DFT results

| crystal | symmetry | system | functional | remark | quadrupole coupling constant e²qQ/h of ⁷⁵As [MHz] | Voronoi spin population of the atom [electrons] |
|---|---|---|---|---|---|---|
| zinc blende gallium arsenide | No. 216 | (B_{Ga}–V_{As}) defect complex, charge 0, spin 1/2, about Cs symmetry, nucleus: As with 4 Ga at 2.45 to 2.46 Å, 5.87 Å from the atom with the most spin | DD-PBE0 on HSE06 geometries | this charge is never the stable one | 10.4 | 0.021 |